First-principles data

compound	case	theory	remark	log10 of the rate per bond in s⁻¹ (in equilibrium with the gas at 1 bar, 400 °C)	log10 of the rate per bond in s⁻¹ (in equilibrium with the gas at 1 bar, 900 °C)
Ta3N5 in non-crystalline form	reaction Ta-N + NH3 → Ta-NH2 + H-N of one molecule with one Ta-N bond, one typical site with d(Ta–N) = 2.06 Å, CN(attacked Ta) = 5 N, CN(leaving N) = 4 Ta, ∠Ta–N–Ta = 100°, 112° and 134° to this bond	transition-state theory on r2SCAN+rVV10	not checked against measurements; a learned potential made the glass; other bonds change too; the search is unsure in glasses with a metal; the attacked bond doesn't fully break; no tunnelling or back reaction	-12.2	-5.0
amorphous La2Si2O7	reaction La-O + NH3 → La-NH2 + H-O of one molecule with one La-O bond, at one 2.43 Å bond picked as typical, with the attacked La bonded to 8 O, and the leaving O to 1 Si and 2 La at angles of 108° and 157° to the bond	transition-state theory on r2SCAN+rVV10	not checked against measurements; a learned potential made the glass; other bonds change too; the search is unsure in glasses with a metal; includes a lasting rearrangement of the glass; a higher saddle may lie on the way; no tunnelling or back reaction	-5.0	-0.8
SrTiO3 in non-crystalline form	reaction Ti-O + H2 → Ti-H + H-O of one molecule with one Ti-O bond, at one 1.84 Å bond picked for a low product, with the attacked Ti bonded to 5 O, and the leaving O to 1 Ti and 4 Sr at angles of 89°, 95°, 105° and 159° to the bond	transition-state theory on r2SCAN+rVV10	not checked against measurements; a learned potential made the glass; other bonds change too; the search is unsure in glasses with a metal; reducing the cations instead may be far more favourable; the attacked bond doesn't fully break; no tunnelling or back reaction	-3.1	1.0
CaMgSi2O6 in non-crystalline form	reaction Si-O + NH3 → Si-NH2 + H-O of one molecule with one Si-O bond, for one 1.7 Å Si–O bond chosen for its low-energy transition state, attacked Si coordinated by 5 O, leaving O by 2 Si, Si–O–Si angle 126°	transition-state theory on r2SCAN+rVV10	not checked against measurements; a learned potential made the glass; other bonds change too; the search is unsure in glasses with a metal; rough, as the saddle's unstable mode wasn't resolved; no tunnelling or back reaction	-4.4	-0.6